Hf2ZrTiO8 (P-4m2), +2.4% biaxial strain in the (001) plane, other dimensions held
functional: LDA
strain energy: 20.86 meV atom⁻¹
average in-plane normal stress (+ tensile, − compressive): 10.50 GPa

2H-SiC (P6_3mc, No. 186), (11-20) in-plane biaxial strain of -1%
functional: GFN1-xTB (tight binding)
strain energy: 3.296 meV atom⁻¹
average in-plane normal stress (+ tensile, − compressive): -4.714 GPa

In3GaO6 (R3, No. 146), (0001) in-plane biaxial strain of +2.4%
functional: PBE
strain energy: 13.93 meV atom⁻¹
average in-plane normal stress (+ tensile, − compressive): 7.334 GPa

Ga6AlN3As4 (R3m, No. 160), (0001) in-plane biaxial strain of -1%
functional: SevenNet-l3i5+D3(BJ) (machine-learned potential)
strain energy: 1.498 meV atom⁻¹
average in-plane normal stress (+ tensile, − compressive): -1.381 GPa

GaAl4As5 (R3m, No. 160), (11-20) in-plane biaxial strain of +0.5%
functional: PET-OMat-S (machine-learned potential)
strain energy: 0.539 meV atom⁻¹
average in-plane normal stress (+ tensile, − compressive): 0.712 GPa

Sn2Si3 (C2/m), +1.2% shear strain between [001] and [010]
functional: PBEsol
strain energy: 0.542 meV atom⁻¹
tangential stress: 0.593 GPa

hausmannite (Mn3O4), (100) in-plane biaxial strain of -1%
functional: SevenNet-0 (machine-learned potential)
remark: not the ground state
strain energy: 1.386 meV atom⁻¹
average in-plane normal stress (+ tensile, − compressive): -1.884 GPa

ScNbSi2 (Pmn2_1, No. 31), +2.4% biaxial (010) strain at constant perpendicular cell length
functional: PBEsol
strain energy: 19.19 meV atom⁻¹
average in-plane normal stress (+ tensile, − compressive): 7.767 GPa

Zn5S3Te2 (R3m), -1% uniaxial strain along [11-20]
functional: Stillinger-Weber (force field)
strain energy: 0.948 meV atom⁻¹
σ (uniaxial, tension positive): -1.313 GPa

Zr4Ti2NbN7 (R-3m, No. 166), +1% biaxial (0001) strain at constant perpendicular cell length
functional: MACE-MPA-0 (machine-learned potential)
strain energy: 4.006 meV atom⁻¹
average in-plane normal stress (+ tensile, − compressive): 5.551 GPa

ZrTi4N5 (Immm, No. 71), (001) in-plane biaxial strain of +1%
functional: GFN1-xTB (tight binding)
strain energy: 3.023 meV atom⁻¹
average in-plane normal stress (+ tensile, − compressive): 4.225 GPa

Mg3P2 (P-3m1, No. 164), (0001) in-plane biaxial strain of +1%
functional: PBE
remark: doubtful: the cell isn't fully relaxed
strain energy: 2.015 meV atom⁻¹
average in-plane normal stress (+ tensile, − compressive): 1.462 GPa

MoPb2 (P6_422, No. 181), -0.75% uniaxial deformation along [1-100]
functional: MACE-MPA-0 (machine-learned potential)
strain energy: 0.260 meV atom⁻¹
σ (uniaxial, tension positive): -0.513 GPa

WMoS4, atomically thin sheet, in-plane uniaxial ε = +0.75%, ⊥ shortest lattice translation
functional: r²SCAN
strain energy: 0.701 meV atom⁻¹
uniaxial stress (tension positive): 1.017 N/m

MgCNi3 (Pm-3m, No. 221), +0.8% uniaxial deformation along [001]
functional: MACE-MPA-0 (machine-learned potential)
strain energy: 0.565 meV atom⁻¹
σ (uniaxial, tension positive): 2.023 GPa

Pb2SSe (P21/m), -1.2% uniaxial strain along [001]
functional: MACE-MPA-0 (machine-learned potential)
strain energy: 0.512 meV atom⁻¹
σ (uniaxial, tension positive): -0.469 GPa